Calculated properties

r2SCAN meta-GGA predicts that the Mo2N (fcc metal with ordered N in half of its octahedral holes)(001) / fcc Rh(111) junction (listed from the bottom up, matched at 5:15 surface cells, strained by up to 1.9%, each crystal's close-packed rows turned from the last one's by 4°) (remark: an idealized interface) has a net Bader charge per unit area of the lower Mo$_2$N of 2.5 e/nm² and a Bader charge per area on the upper Rh (positive = electron loss) of -2.5 e/nm².